LiI (Fm-3m), Se substituting for I, 1 in 27 by PBEsol+SOC (remark: doubtful) -> net spin magnetisation per cell 0.197 μ_B, highest spin moment of any atom 0.056 μ_B, max. abs. orbital moment on a single atom 0.034 μ_B
tetragonal InAl<sub>2</sub>NAs<sub>2</sub> (I-4m2), neutral N vacancy (VN), 30-atom cell by DFT-HSE06 (remark: doubtful) -> net spin magnetisation per cell 0.250 μ_B, highest spin moment of any atom 0.011 μ_B
tetragonal AgFe<sub>2</sub>GaTe<sub>4</sub> (I-42m), Rh on the Fe site (RhFe), 1 in 8 by r2SCANh -> net spin magnetisation per cell 1 μ_B, highest spin moment of any atom 3.514 μ_B
tetragonal B<sub>4</sub>PAsSb<sub>2</sub> (I-42m), neutral B vacancy (VB), 32-atom cell by mBJ (remark: doubtful: the moment doesn't fit the electron count, so bands are partly filled on this k-mesh) -> net spin magnetisation per cell 0.778 μ_B, highest spin moment of any atom 0.095 μ_B
Ga2Te3 (I41md), Ti substituting for Ga, 1 in 12 by DFT-PBEsol -> net spin magnetisation per cell 1 μ_B, highest spin moment of any atom 0.758 μ_B
rhombohedral NiTiO<sub>3</sub> (R3c), As on the O site (AsO), 1 in 24 by DFT-PBEsol (remark: not the ground state) -> net spin magnetisation per cell 13 μ_B, highest spin moment of any atom 1.481 μ_B
monoclinic Cu<sub>2</sub>MoO<sub>5</sub> (C2/m), neutral O vacancy (VO) (1-fold site), 32-atom cell by r2SCAN+rVV10 -> net spin magnetisation per cell 6 μ_B, highest spin moment of any atom 0.625 μ_B
rhombohedral K<sub>3</sub>Ir<sub>2</sub>O<sub>6</sub> (R-3), neutral Ir vacancy (VIr) (site 1 of 3), 44-atom cell by TM -> net spin magnetisation per cell 3 μ_B
monoclinic In<sub>6</sub>P<sub>3</sub>AsSb<sub>2</sub> (Pm), neutral As on the In site (AsIn) (site 4 of 6), 24-atom cell by sX-LDA (remark: doubtful) -> net spin magnetisation per cell 0.250 μ_B, highest spin moment of any atom 0.042 μ_B
rhombohedral YScO<sub>2</sub> (R-3m), vanadium on the Sc site, 1 in 7 by DFT-PBEsol (remark: doubtful) -> net spin magnetisation per cell 2 μ_B
cubic Ba<sub>2</sub>FeNbO<sub>6</sub> (Fm-3m), neutral Nb vacancy (VNb), 40-atom cell by DFT-PBEsol (remark: not the ground state; doubtful: the moment doesn't fit the electron count, so bands are partly filled on this k-mesh) -> net spin magnetisation per cell 14.33 μ_B, highest spin moment of any atom 3.164 μ_B
orthorhombic Na<sub>3</sub>NpO<sub>4</sub> (Fmmm), N on the O site (NO) (site 2 of 3), 1 in 16 by DFT-PBEsol -> net spin magnetisation per cell 7 μ_B, highest spin moment of any atom 1.624 μ_B
rhombohedral CsO<sub>3</sub>Br (R3m), Se on the Br site (SeBr), 1 in 9 by DFT-r2SCAN -> net spin magnetisation per cell 1 μ_B, highest spin moment of any atom 0.203 μ_B
kesterite Cu<sub>2</sub>ZnSnSe<sub>4</sub> (I-4), As on the Sn site (AsSn), 1 in 5 by DFT-r2SCAN (remark: doubtful: the moment doesn't fit the electron count, so bands are partly filled on this k-mesh) -> net spin magnetisation per cell 0.853 μ_B, highest spin moment of any atom 0.086 μ_B
rhombohedral TlGaF<sub>6</sub> (R-3), neutral F vacancy (VF), 32-atom cell by r2SCAN+rVV10 -> net spin magnetisation per cell 1 μ_B, highest spin moment of any atom 0.270 μ_B
wurtzite-stannite MgCu<sub>2</sub>SiS<sub>4</sub>, Sb on the S site (SbS) (site 2 of 3), 1 in 16 by DFT-r2SCAN -> net spin magnetisation per cell 1 μ_B, highest spin moment of any atom 0.180 μ_B
hexagonal La<sub>2</sub>Se<sub>2</sub>HF (P-6m2), neutral La vacancy (VLa) (next to 3 F), 24-atom cell by DFT-HSE06 (remark: doubtful) -> net spin magnetisation per cell 3 μ_B, highest spin moment of any atom 0.335 μ_B
Ba2TlNbO6 (R-3), Rb substituting for Ba, 1 in 8 by DFT-r2SCAN (remark: doubtful) -> net spin magnetisation per cell 1 μ_B
rhombohedral HfSeH<sub>2</sub> (R3m), Sb on the Se site (SbSe), 1 in 16 by DFT-HSE06 (remark: doubtful) -> net spin magnetisation per cell 0.250 μ_B, highest spin moment of any atom 0.077 μ_B
orthorhombic RbLiCl<sub>2</sub> (Cmcm), Se on the Cl site (SeCl) (4-fold site), 1 in 24 by r2SCAN+rVV10 -> net spin magnetisation per cell 1 μ_B, highest spin moment of any atom 0.597 μ_B
Ba2TiSnO6 (Fm-3m), N substituting for O, 1 in 24 by DFT-PBEsol -> net spin magnetisation per cell 1 μ_B, highest spin moment of any atom 0.553 μ_B
tetragonal Ba<sub>3</sub>SiO<sub>5</sub> (I4/mcm), Au on the Si site (AuSi), 1 in 4 by DFT-r2SCAN -> net spin magnetisation per cell 1 μ_B, highest spin moment of any atom 0.248 μ_B
triclinic CsPH (P1), neutral H vacancy (VH) (3-fold site), 36-atom cell by DFT-PBEsol -> net spin magnetisation per cell 1 μ_B, highest spin moment of any atom 0.214 μ_B
SbSBr (Pnma), neutral S-on-Sb antisite, 24-atom cell by r2SCAN+D3(BJ) -> net spin magnetisation per cell 1 μ_B, highest spin moment of any atom 0.262 μ_B